Simulation summary

Task: estimate the r2SCAN+rVV10 result for RbCuAuBr6 in P1.
Answer: VB effective density of states at room temperature 2.3e+20 cm^-3, ΔE to next VB (same spin) 0.18 eV and energy distance to the opposite-spin VBM 0.14 eV

Q: What does r2SCAN+U+rVV10 give for CsNaMnCl6 in No. 149?
A: The VB effective density of states at room temperature is 3e+21 cm^-3, the ΔE to next VB (same spin) is 0.00 eV and the energy distance to the opposite-spin VBM is 0.01 eV.

Q: What does r2SCAN+U give for TiPO4 in Pnma?
A: The VB effective density of states at room temperature is 1.4e+21 cm^-3, the ΔE to next VB (same spin) is 0.00 eV and the energy distance to the opposite-spin VBM is 2.57 eV.

Q: What does r2SCAN+U give for CaAcMo2O8 in No. 82?
A: The VB effective density of states at room temperature is 5.2e+20 cm^-3, the ΔE to next VB (same spin) is 2.57 eV and the energy distance to the opposite-spin VBM is 2.65 eV.

Task: estimate the DFT-r2SCAN result for Rb3(SeO4)2 in No. 5.
Answer: VB effective density of states at room temperature 5.7e+20 cm^-3, ΔE to next VB (same spin) 0.01 eV and energy distance to the opposite-spin VBM 0.09 eV

Q: What does DFT-r2SCAN give for Na2CmF6 in No. 147?
A: The VB effective density of states at room temperature is 4e+20 cm^-3, the ΔE to next VB (same spin) is 0.00 eV and the energy distance to the opposite-spin VBM is 0.73 eV.

Q: What does DFT-r2SCAN give for GdCmV2O8 in No. 119?
A: The VB effective density of states at room temperature is 9.7e+20 cm^-3, the ΔE to next VB (same spin) is 0.00 eV and the energy distance to the opposite-spin VBM is 0.81 eV.

Task: estimate the r2SCAN+rVV10 result for UIBrF in R3m.
Answer: VB effective density of states at room temperature 2e+21 cm^-3, ΔE to next VB (same spin) 0.08 eV and energy distance to the opposite-spin VBM 2.20 eV